{"formula": "Co2IrPd7", "sg": "P4/mmm", "case": "interstitial H atom (H_i)", "xc": "r²SCAN", "binding energy of one added H atom [eV]": 0.06, "volume that one added H atom takes up [Å³]": 3.7, "change of the cell's net moment with one H atom added [μB]": -0.88, "net moment lost on adding one H atom [μB]": 0.88}
{"formula": "CaSc22TcSe24S24", "sg": "P1", "xc": "r²SCAN", "volume [Å³/atom]": 21.7}
{"formula": "(001)-oriented ZnGaAlGeN4 surface", "sg": "P21", "xc": "r²SCAN", "ionization potential [eV]": 6.07}
{"formula": "Hf2TiO6", "sg": "P21/c", "xc": "r²SCAN", "energy above competing phases [meV/atom]": 34}
{"formula": "Sc4Cr5MoO24", "sg": "P1", "xc": "HSE06", "calculated band gap [eV]": 3.17}
{"formula": "Sc3Zr6C8", "sg": "P1", "xc": "LDA", "volume [Å³/atom]": 13.2}
{"formula": "MoO3", "sg": "P213", "xc": "r²SCAN", "mean surface energy of the equilibrium shape [J/m²]": 0.30, "share of the equilibrium shape on its main form of face [%]": 70, "flatness of the equilibrium shape": 1, "elongation of the equilibrium shape": 1, "sphericity of the equilibrium shape": 0.94, "formation energy of a 5 nm particle [eV per atom]": -2.000}
{"formula": "BaVO3Br", "sg": "Pnma", "case": "(011) surface", "xc": "r²SCAN", "surface energy [J/m2]": 0.37}
{"formula": "OsSbO4", "sg": "C2/c", "xc": "r²SCAN", "shear modulus [GPa]": 82, "Young's modulus [GPa]": 198}
{"formula": "LiMg2AlS4", "sg": "Pmn21", "xc": "GW (G0W0@r²SCAN)", "calculated band gap [eV]": 5.93}
{"formula": "CuScW2O8", "sg": "C2/c", "case": "neutral O vacancy (V_O), O-rich", "xc": "r²SCAN", "formation energy [eV]": 4.85}
{"formula": "CaPtCu4", "sg": "P-6m2", "xc": "r²SCAN", "bulk modulus [GPa]": 120}